Computed values

With DD-PBE0 on HSE06 geometries, we obtain for Cu on Zn's site next to Li on Zn's site in wurtzite ZnO (P63mc) (charge 0, spin 1, about Cs symmetry, nucleus: Zn with 4 O at 1.96 to 2.01 Å, 3.3 Å from the atom with the most spin, mean of 2 alike) (remark: the isotropic part lacks core polarization) a ⁶⁷Zn isotropic hyperfine interaction A_iso of -2.91 MHz and an axial component (A∥ − A_iso)/2 of the ⁶⁷Zn hyperfine tensor of -0.27 MHz. Calculations on an O atom (bonded to 2 In and 1 Ga; 2.73 Å from the defect) at an O vacancy with one H 5.5 Å away (charge +1; as H on metal; the missing O was bonded to 1 In and 2 Ga; the metals nearest to the vacant site are Ga at 1.8 Å, Ga at 2.1 Å, In at 2.3 Å, Ga at 2.8 Å and Ga at 3.3 Å) in amorphous In-Ga-Zn-O (In:Ga:Zn = 2:3:1) with LAK on r2SCAN geometries (remark: such values missed their lab check; a learned potential made the glass) yield a nuclear quadrupole coupling constant C_Q of ¹⁷O of 4.17 MHz. With r2SCAN on r2SCAN+rVV10 geometries, we obtain for a surface Co atom (bonded to 9 Co, and to Ga of the adsorbate; level with the adsorbate-free surface's top heavy atom; one of 2 alike) beside intact adsorbed GaMe3 on clean Co(0001) (coverage 1.19 per nm²) (remark: at best metastable, as a reacted form is lower) a Q_Bader of Co (ground state) of -0.02 e, a final-state Bader charge of Co, including the core-hole charge of -0.12 e, a local spin moment m_s(Co) in the ground state of 1.82 Bohr magnetons and a local spin moment of Co in the presence of the core hole of 0.49 Bohr magnetons. With LAK on r2SCAN geometries, we obtain for an O atom (bonded to 2 Ga and 1 Zn at 1.79 to 2.09 Å) in amorphous gallium zinc oxide with an atomic Ga:Zn ratio of 5:1 (defect-free, quenched sample 6) (remark: such values missed their lab check; a learned potential made the glass) a nuclear quadrupole coupling constant C_Q of ¹⁷O of 4.55 MHz. Calculations on diffusion of the interstitial Cu along the Σ5 (001) twist grain boundary in rock-salt TiN with GGA-PBEsol (remark: not checked against measurements) yield a segregation energy relative to the same defect in bulk TiN (negative = favourable) of -7.19 eV. Calculations on a silicon vacancy close to the Si(001)/Si2N2O interface (2.3 Å into the Si from interface 1, at a site bonded to 4 Si) with TASK (remark: one site in one model; one charge is only metastable; a nearby site is lower; a lower state of another sort isn't counted; includes a wider rearrangement of the stack; not converged with the cell's size; the same calculation in HSE06 missed its lab check) yield a defect level (+2/+1) above E_V of silicon of -0.24 eV and a defect level (0/-2) above E_V of silicon of 1.22 eV. Calculations on a Sn_i center in zirconium disilicide (No. 63) with RPBE on r2SCAN geometries (remark: not checked against measurements; it pushes an atom of Si off its site) yield a dissolution energy of Sn, referenced to bulk Sn of 3.84 eV. With r2SCAN+rVV10, we obtain for a top Cu atom (originally bonded to 3 I) carrying 1 PMe3 on CuI(110) (1.52 nm² cell) (remark: includes a rearrangement of the surface) a QTAIM charge of the Cu atom of 0.33 e, a total ligand charge from Bader analysis of 0.20 e, a Cu atom outward displacement of 0.93 Å, a d_min(Cu–surface) of 2.62 Å and a remaining back-bond count of the Cu atom to the surface of 3. With DD-PBE0 on HSE06 geometries, we obtain for an O_N-Li_Al pair in wurtzite aluminum nitride (charge +1, spin 1, about Cs symmetry, nucleus: Al with 4 N at 1.87 to 1.89 Å, 1.89 Å from the atom with the most spin, mean of 2 alike, the higher in isotropic coupling's size of 2 such) a ²⁷Al quadrupolar coupling constant of 3.77 MHz and a net unpaired spin inside the atomic Voronoi polyhedron of -0.003 electrons. Calculations on tungsten on the hafnium site near the a-HfO2/1L-WSe2 interface (5.9 Å into the amorphous HfO2 from interface 1, at a site bonded to 7 O) with HSE06+D3(BJ) (remark: one site in one model; this method missed its lab check) yield an isotropic W-183 hyperfine coupling constant of the atom with the largest spin density, charge state +1 of -146.6 MHz. With ωB97X-D3(BJ), we obtain for the gas-phase reaction Rh(acac)(COD) + CH3OH → RhH(CH3O)(acac)(COD) (acac: acetylacetonate, cod: 1,5-cyclooctadiene) an entropy of the singlet transition state relative to the separated reactants at 298 K and 1 bar of -171.3 J/(mol K) and a ZPE contribution to ΔH‡ relative to the separated reactants on the singlet surface of -5.0 kJ/mol. With HSE, we obtain for a Ta_i center in sapphire (aluminum oxide) (charge +2, spin 1/2, about Ci symmetry, nucleus: O with 4 Al at 1.88 to 2.20 Å and 1 Ta at 2.11 Å, 2.11 Å from the atom with the most spin, mean of 2 alike) (remark: this charge is never the stable one; the sign means little, as η is near 1) a ¹⁷O NQCC of -1.15 MHz and an electric field gradient asymmetry parameter of 0.99.